Simulation summary

Formula; System; Method; Remark; Contribution of the assigned motion to the band [%]
H-passivated Si(100)-2×1 surface made up of H–Si–Si–H dimers; "band of the skeletal bend at CH bonded to two C and Ru (mixed with the antisymmetric Ru-C stretch of CH bonded to two C and Ru; 2 modes per cell) at the reacting site after the step Si-H* + RuCp2 → Si-Ru(C5H5)* + CpH, 1.2 nm² supercell"; r2SCAN+rVV10; the product may have lower forms; 68
(101) facet of SiO2 (α-cristobalite) terminated by NH2 at an areal density of 4.9 nm⁻²; "band of the wag of NH2 bonded to Si (mixed with the Si-N stretch of NH2 bonded to Si; 2 modes per cell) at the reacting site after the step N-H* + HfCl4 → N-HfCl3* + HCl, 1.6 nm² supercell"; r2SCAN+rVV10; "one of several forms of this termination; the product may have lower forms; less sure, as it couples to atoms that were held"; 70
hydroxylated m-HfO2(-111) with 2.3 terminal and 2.3 bridging OH groups per nm²; band of the bend of OH bonded to Hf (one mode per cell) at the reacting site before the step O-H* + HfBr4 → O-HfBr3* + HBr, 1.3 nm² supercell; r2SCAN+rVV10; -; 76
β-Si3N4(0001) with 6.0 NH2/nm² and 6.0 NH/nm²; band of the rock of NH2 bonded to Si (2 modes per cell) at the reacting site before the step N-H* + SiMe2(NMe2)2 → N-SiMe(NMe2)2* + CH4, 1.5 nm² supercell; r2SCAN+rVV10; less sure, as it couples to atoms that were held; 79
OH-terminated α-Al2O3(0001) with 15.3 bridging OH nm⁻²; "band of the bend of CH bonded to two C (mixed with the bend of OH bonded to two Al and Hf; the 5th highest in wavenumber of 7 such; one mode per cell) at the reacting site after the step O-H* + Hf(MeCp)2Me(OMe) → O-Hf(MeCp)2(OMe)* + CH4, 1.4 nm² supercell"; r2SCAN+rVV10; the product may have lower forms; 59